Task: estimate the r²SCAN0 result for Ca3BN3 [P4/mmm, No. 123].
Answer: theoretical band gap 2.28 eV

Task: estimate the AM05 result for ordered KNaSe0.5Te0.5 [P4mm, No. 99].
Answer: theoretical band gap 1.95 eV

Q: What does mBEEF give for L12 Pt3Fe (remark: not the ground state)?
A: The DOS near E_F (about ±0.2 eV) is 0.834 states/eV per atom, the avg. Fermi velocity v_F is 4.147 10⁵ m/s, the spin polarization P close to the Fermi level is -21.18 % and the largest local spin magnetic moment μ_spin is 3.493 μ_B.
When it is measured, the ordered moment is 3.3 μB (Cu3Au type, for Fe, atomically ordered, neutron diffraction).

Q: What does MACE-MPA-0 (machine-learned potential) give for MoCr5Si2 [P-4m2, No. 115]?
A: The bulk modulus B_0 is 256 GPa.

Task: estimate the PBEsol result for K3La2TbS6 [C2/m].
Answer: mass per unit volume 3.796 g/cm3, mean nearest-neighbor separation 2.885 angstrom, a-axis length 7.219 angstrom, cell length b 12.50 angstrom, lattice constant c 7.625 angstrom and lattice angle β of the conventional cell 108.4 °

Q: What does WC give for ZnCaBr2 [R-3m, No. 166]?
A: The theoretical band gap is 1.73 eV.

Q: What does PBEsol give for CaHN [Pnma, No. 62] (constrained to the SrHN lattice)?
A: The static dielectric constant ε_0 is 67.3.

Task: estimate the HSE12s result for Ge7C [Pm, No. 6].
Answer: lowest zone-center optical phonon frequency (negative if imaginary) 58.15 1/cm

Q: What does PBEsol give for ordered GaP0.875As0.125 [F-43m, No. 216]?
A: The lowest zone-center optical phonon frequency (negative if imaginary) is 70.18 1/cm, the average lattice thermal conductivity at room temperature is 49.45 W/m·K and the average lattice thermal conductivity of the isotopically pure crystal at room temperature is 51.69 W/m·K.

Task: estimate the r2SCAN result for L12 SnPd3 (-1.5% isotropic strain within the (111) plane).
Answer: lowest zone-center optical phonon frequency (negative if imaginary) 103.8 1/cm

Q: What does LDA give for Si5C2Ge3 [R3m] (at 4 GPa)?
A: The volume per atom is 15.3 Å³ per atom.

Task: estimate the r2SCAN result for Ga2Cs2As2O [C2/m, No. 12].
Answer: lowest zone-center optical phonon frequency (negative if imaginary) 49.42 1/cm

Task: estimate the WC result for Tl2Au4SbBi [Fmmm, No. 69] (remark: doubtful).
Answer: DOS near E_F (about ±0.2 eV) 0.416 states/eV per atom

Task: estimate the SevenNet-0 (machine-learned potential) result for TiPdNiAu [I-4m2].
Answer: E_form -0.46 eV per atom

Task: estimate the PBEsol+D3(BJ)+SOC result for FrCdCl3 [Pm-3m].
Answer: bulk modulus B_0 40 GPa

Task: estimate the HISS+SOC result for InGa5B2As8 [R3m].
Answer: theoretical min. direct gap 0.301 eV and reciprocal of the direction-averaged inverse hole effective mass 0.217 m0